compound & symmetry & case & method & remark & result \\
\hline
InGaZnO4 & P2/m & F on O's site next to interstitial F, with its cations ordered, on the O site with 2 Ga + 2 Zn neighbours at a mean 1.99 Å, net spin 2 μB at charge +2 and 1 μB at charge +1, in a metastable form at charge +1 & HSE06 & from an extrapolated curve; such barriers missed their lab check, and real ones can be far lower & classical thermal barrier for electron capture from the 1D configuration-coordinate model, starting charge state +2 0.59 eV; Marcus activation energy for electron capture by the defect in charge state +2 0.64 eV; classical barrier for hole capture at charge state +1 (configuration-coordinate diagram) 0.22 eV; Marcus barrier for hole capture in charge state +1 0.22 eV \\
amorphous In-Ga-Zn oxide (In:Ga:Zn = 2:3:1) & - & O atom (bonded to 1 In, 1 Ga and 1 Zn; 2.80 Å from the defect) at an O vacancy holding two H (charge +2; as one H on metal and a hydroxyl; the missing O was bonded to 1 In and 2 Ga; nearest metals Ga at 1.9 Å, In at 1.9 Å, Ga at 3.1 Å, Ga at 3.2 Å and Ga at 3.6 Å) & LAK on r2SCAN geometries & such values missed their lab check; a learned potential made the glass; includes a lasting rearrangement of the glass & C_Q(¹⁷O) 5.01 MHz \\